Calculated properties

With HSE06 on r2SCAN geometries, we obtain for an H atom (of a hydroxyl; nearest O at 1.009 and 1.55 Å; its O has Ga at 2.03 Å (which has 5 O), Zn at 2.09 Å (5 O), Ga at 2.10 Å (4 O)) at interstitial H (charge -1; as a hydroxyl; nearest metals Ga at 2.3 Å, Ga at 2.4 Å, Ga at 2.4 Å, Zn at 2.7 Å and Ga at 3.1 Å) in amorphous Ga-Zn oxide (Ga:Zn = 5:1) (remark: such values missed their lab check, which had only other elements; a learned potential made the glass; metals trap two of the electrons; includes a lasting rearrangement of the glass) a ²H NMR quadrupolar coupling parameter C_Q of 0.172 MHz and an asymmetry parameter of the nuclear quadrupole interaction of 0.14.
Calculations on gaseous Zr(NMe2)3(O2CH) (name: tris(dimethylamido)(formato)zirconium) with binary-encounter-Bethe (BEB) theory on G0W0 levels//ωB97X-D3(BJ) (remark: not checked against measurements) yield a maximum total electron ionization cross section σ_max of 36.5 Å² and a peak position of the electron-impact ionization cross section of 76 eV.
With ωB97M-V//r2SCAN+rVV10, we obtain for the etch step *TiCl + HF(g) → *TiCl-F + H (on 1 O) (HF splitting its H-F bond) on chlorinated rutile TiO2(110) surface with 2.6 terminal and 2.6 bridging Cl atoms per nm² (periodic surface cell, 1.15 nm² in area) (remark: not checked against measurements; a barrierless path may exist; a higher saddle may lie on the way; includes the strain of a crowded layer; sensitive to the slab's thickness; the saddle covers only a later part of the step; the saddle may be that of another motion) an E_a from the adsorbed state of 0.27 eV and a transition state energy with respect to the separated reactants of -0.63 eV.
Calculations on atomic Br adsorbed on bare monoclinic ZrO2(-111) (coverage 0.75 per nm²) with rev-vdW-DF2//r2SCAN+rVV10 (remark: not checked against measurements) yield an E_ads (negative for stable adsorption) of -1.22 eV and an energy of adsorption from half an isolated Br2 molecule of 0.02 eV.
With r2SCAN, we obtain for Ru diffusion via vacancies in titanium trialuminide (TiAl3) (No. 139) (starting from Ru_Al + V_Al, lowest-energy pair with Ru moved to the Ti site) a Bader charge on Ru in the most stable configuration of -2.68 e, a μ(Ru) in the lowest-energy state of 0 μ_B, a defect relaxation volume in the ground state of -7.6 Å^3, a shortest Ru-Al distance in the lowest-energy state of 2.54 Å and a shortest Ru-Ti distance in the lowest-energy state of 2.71 Å.
With r2SCAN, we obtain for fcc Cu with Mo at its Σ27 (115)[1-10] symmetric tilt grain boundary (dopant on Cu site, 1.0 dopant atoms/nm²) (remark: may depend on the cell's size) a nearest-neighbour Mo–Cu spacing (minimum) of 2.56 Å, a Bader charge of the Mo solute of 0.59 e and a solute-induced expansion normal to the boundary (relative to the clean boundary) of 0.02 Å.
With r2SCAN ΔSCF on HSE06 geometries, we obtain for a Si atom (bonded to 1 H at 1.48 Å and 3 O at 1.62 to 1.64 Å; bonded to the added H; 0.8 Å into the amorphous SiO2 from the interface) at an O vacancy with added H (charge +1; 0.1 Å into the amorphous SiO2 from the interface) in a stack of amorphous InGaZnO4 capped with amorphous SiO2 (model no. 2) (remark: atoms' shifts narrowly missed their lab check; one small model of the interface; includes a wider rearrangement of the stack; the frozen core made Si's shifts 12% too large in test molecules) a Si 2p binding energy shift with respect to the same atom without the defect of -0.10 eV.
With r2SCAN, we obtain for a Ga atom (bonded to 5 O; 2.72 Å from the defect) at interstitial H (charge -1; as a hydroxyl; nearest metals Ga at 2.5 Å, Ga at 2.5 Å, Ga at 2.7 Å, Ga at 2.9 Å and Zn at 2.9 Å) in amorphous In-Ga-Zn-O (In:Ga:Zn = 1:4:1) (remark: such values missed their lab check; a learned potential made the glass; metals trap two of the electrons, and in HSE06 such forms are almost never as stable as charge +1; includes a lasting rearrangement of the glass) a ⁷¹Ga quadrupole coupling constant (C_Q) of -13.5 MHz and an asymmetry parameter of the nuclear quadrupole interaction of 0.84.
With PBEsol on rescaled r2SCAN geometries, we obtain for an extra O atom in amorphous Ta39Al14N47 (mean over cells, without zero-point energy) (remark: not checked against measurements; a most stable site has a host atom moved to another place, and a lower one may have been missed; the glass itself settled at a site, which makes this unsure; a learned potential made the glass) an energy of solution per solute atom at the most favorable site with respect to gas-phase triplet O2 of -4.47 eV.
Calculations on O on F's site next to a vacancy of F in CaF2 (Fm-3m) (in its lowest form at each charge) with r2SCAN (remark: not checked against measurements) yield a charge-state -1 relaxation volume, Fermi level pinned to the valence band edge of 5.9 Å^3 and a charge-state -1 relaxation volume, Fermi level pinned to the conduction band edge of -4.9 Å^3.
Calculations on the etch step (*N)(*O)2Si(NH2) + HF(g) + HF(g) → (*N)(*O)SiF(NH2) + *OH + HF(g) (HF breaking the Si-O back bond, with a second HF as the proton's relay) on Si2N2O (amorphous, surface groups per nm²: 1.7 NH2, 3.4 OH, 3.4 NH) (site: Si, initial bonds: O 1.63 Å, O 1.64 Å, N 1.71 Å, N 1.72 Å, bond broken: 1.63 Å, cell area: 1.18 nm²) with HSE06-D3(BJ)//r2SCAN+rVV10 (remark: its edge-sharing tetrahedra may be unusually reactive; one patch of a glass that a learned potential made; one site of one small amorphous model; the surface is metastable, as it has a lower form) yield a computed post-step slab gap (thin slab, incl. surface states, free of gaseous products) of 5.30 eV, a slab HOMO energy vs. vacuum after reaction, with any gas-phase product removed of -6.42 eV and a lowest unoccupied eigenvalue of the reacted slab, referenced to the vacuum level, with no gas-phase products present of -1.12 eV.
Calculations on the gas-phase abstraction Rh(EtCp)(chd) + CH3 → Rh(cyclo[C(CHCH3)CHCHCHCH])(chd) + CH4 (chd: 1,3-cyclohexadiene) with PBE0-D3(BJ)//ωB97X-D3(BJ) (remark: the same calculation in ωB97M-V missed its lab check on activation energies) yield an enthalpic barrier at 298 K from infinitely separated reactants along the doublet reaction path of 20.2 kJ mol⁻¹.